Calculated properties

Calculations on the reaction SiH3Cl* → SiH2Cl* + H* on Ni-terminated δ-Ni2Si(100) (axes b < a < c) precovered with 13.4 Si per nm² (1.05 nm² cell) with RPBE//rev-vdW-DF2 (remark: the surface itself rearranges; the reactant is unbound in this method, so this means little) yield an activation barrier from the adsorbed reactant of 0.66 eV.